1. gaseous AlH(NH2)2, name: diamidohydridoaluminium: ωB97M-V without VV10//ωB97X-D3(BJ) permanent electric dipole moment 1.10 D
2. gaseous PhMe: PBE0-D3(BJ) dipole moment (magnitude) 0.42 D, E_HOMO -6.96 eV, calculated HOMO–LUMO separation 6.74 eV, vibrational energy at 0 K 336.8 kJ/mol, standard molar entropy at 298 K 327 J/(mol K)
3. gaseous MoOCl(NEtMe), name: chloro(ethylmethylamido)oxomolybdenum: ωB97M-V without VV10//ωB97X-D3(BJ) (remark: a ground state's spin is unsure) permanent electric dipole moment 4.47 D
4. gaseous W(OSi(OSiH3)3)F5: ωB97X-D3(BJ) magnitude of the dipole moment 3.04 D
5. gaseous Fe(CO)4(CNMe), name: tetracarbonyl(methyl isocyanide)iron: ωB97M-V without VV10//ωB97X-D3(BJ) permanent electric dipole moment 5.67 D
6. gaseous WHCl3: PBE0-D3(BJ) total dipole moment 0.51 D, E_HOMO -6.60 eV, calculated ε_LUMO − ε_HOMO 3.74 eV, zero-point vibrational correction 26.3 kJ/mol, standard molar entropy at 298 K 361 J/(mol K), harmonic wavenumber of the most intense infrared absorption 425 cm^-1
7. an isolated pair of neutral Na and Ca atoms, lowest electronic state found, positive if the Ca end is positive: scalar-relativistic r²SCAN dipole moment at a separation of 0.9 Å 2.30 D, dipole moment at a separation of 1 Å 1.95 D, dipole moment at a separation of 1.1 Å 1.75 D, dipole moment at a separation of 1.2 Å 1.63 D, dipole moment at a separation of 1.3 Å 1.54 D, dipole moment at a separation of 1.4 Å 1.87 D
8. two-atom system of uncharged Li and Os in free space, lowest electronic state found, positive if the Os end is positive: scalar-relativistic r²SCAN dipole moment at a separation of 0.4 Å 1.25 D, dipole moment at a separation of 0.45 Å 1.42 D, dipole moment at a separation of 0.5 Å 1.58 D, dipole moment at a separation of 0.6 Å 1.86 D, dipole moment at a separation of 0.7 Å 1.98 D, dipole moment at a separation of 0.8 Å 1.88 D
9. two-atom system of uncharged Mn and Tc in free space, lowest electronic state found, positive if the Tc end is positive: scalar-relativistic r²SCAN dipole moment at a separation of 2 Å 0.70 D
10. gaseous Tl(Me)3, from the crystal with space group P-1: rev-vdW-DF2 dipole moment magnitude 0.01 D, average thallium–carbon bond length 2.246 Å
11. gaseous Ag(PMe3), name: (trimethylphosphine)silver: ωB97M-V without VV10//ωB97X-D3(BJ) permanent electric dipole moment 5.89 D
12. gaseous InBr3(OH2): PBE0-D3(BJ) total dipole moment 3.76 D, E_HOMO -8.32 eV, calculated ε_LUMO − ε_HOMO 6.00 eV, zero-point vibrational correction 71.3 kJ/mol, standard molar entropy at 298 K 432 J/(mol K), harmonic wavenumber of the most intense infrared absorption 485 cm^-1
13. gaseous HfCl4(NMe3), name: tetrachloro(trimethylamine)hafnium: ωB97M-V without VV10//ωB97X-D3(BJ) permanent electric dipole moment 6.24 D
14. gaseous SnMe2(vinyl), name: dimethyl(vinyl)tin: ωB97M-V without VV10//ωB97X-D3(BJ) permanent electric dipole moment 0.31 D
15. gaseous Ga(dmp), dmp: 3-dimethylaminopropyl: PBE0-D3(BJ) total dipole moment 3.41 D, E_HOMO -4.73 eV, calculated ε_LUMO − ε_HOMO 3.98 eV, zero-point vibrational correction 437.1 kJ/mol, standard molar entropy at 298 K 392 J/(mol K), harmonic wavenumber of the most intense infrared absorption 3016 cm^-1
16. gaseous AlC12H27S3, the monomer of Al2(StBu)6, from the crystal with space group P-1, 1 formula unit per primitive cell, an ordered model of a disordered crystal: rev-vdW-DF2 dipole moment magnitude 0.02 D